Calculated properties

Formula  Theory  Remark  Valence-band offset (film minus the substrate) [eV]  Conduction-band offset (film minus the substrate) [eV]
P21/m TiS3(10-1)/P42/mnm SnO2(110) stack  r2SCAN+rVV10 with HSE06 band edges  -  3.08  1.32
R-3m Ba3V2O8(01-12)/R-3m NaLuS2(10-14) stack  r2SCAN+rVV10 with HSE06 band edges  -  -2.29  -0.192
I-43d Th3Sb4(110) on C2/c SrAl4O7(001)  r2SCAN+rVV10 with HSE06 band edges  -  4.55  -0.910
Fd-3m Si(111)/R-3m Bi2Te2Se(0001) stack  r2SCAN+rVV10 with HSE06 band edges  -  0.498  1.32
P4mm PbTiO3(100)/R3m BaTiO3(11-20) stack  r2SCAN+rVV10 with HSE06 band edges  -  1.25  0.438
I41/amd HfSiO4(100)/F-43m AlSb(110) stack  r2SCAN+rVV10 with HSE06 band edges  -  -4.77  0.962
I4/mmm Sr2TiO4(110)/R-3c AlF3(01-12) stack  r2SCAN+rVV10 with HSE06 band edges  -  3.98  -3.24
Pmc21 AlInN2(110) [wurtzite (10-10)] on I4/mmm Ba2HfS4(110)  r2SCAN+rVV10 with HSE06 band edges  -  0.0189  0.911
Pmn21 Cu2HgSiSe4(110)/P-1 HfZrO4(101) [baddeleyite (-101)] stack  r2SCAN+rVV10 with HSE06 band edges  -  2.17  -2.16
P63mc AlN(10-10)/P63/mmc BN(0001) stack  r2SCAN+rVV10 with HSE06 band edges  -  -0.0465  0.0808
I41/a BaMoO4(112) on P-43m Cu3VS4(100)  r2SCAN+rVV10 with HSE06 band edges  -  -3.11  0.417
Fm-3m LaP(100)/P63cm GdInO3(10-10) stack  r2SCAN+rVV10 with HSE06 band edges  4f levels left out  2.86  -0.603